Computed values

Zr2CrMn2Fe (space group C2/m) was studied in MACE-MPA-0 (machine-learned potential), where its formation energy per atom equals -0.21 eV atom⁻¹.
Co<sub>2</sub>GaGe<sub>2</sub> (space group P-3m1, No. 164) was studied in HSE, where its formation energy per atom equals 0.02 eV atom⁻¹.
Sc<sub>3</sub>TiIr<sub>4</sub> (space group P4/mmm, No. 123) was studied in MACE-MPA-0 (machine-learned potential) (remark: doubtful: it relaxed to a cell whose proportions differ from the given one's by over 8%), where its formation energy per atom equals -0.96 eV atom⁻¹.
VGaF3 (space group Pm-3m) was studied in AM05, where its formation energy per atom equals -1.89 eV atom⁻¹.
Within DFT-LDA, Zr3Sc3Ru2Pt4 (space group I4/mmm) is found to have a formation energy per atom of -0.99 eV atom⁻¹.
ScRhPtIn (space group I-4m2, No. 119) was studied in HSE (remark: doubtful: it includes the strain energy of another functional's geometry), where its formation energy per atom equals -1.11 eV atom⁻¹.
Sr<sub>4</sub>SSe<sub>3</sub> (space group Cmmm, No. 65) was studied in PBEsol+D3(BJ) (remark: doubtful: it includes the strain energy of another functional's geometry), where its formation energy per atom equals -2.16 eV atom⁻¹.
Within optB88-vdW, AgGaSeTe (space group Cc, No. 9) is found to have a formation energy per atom of -0.32 eV atom⁻¹.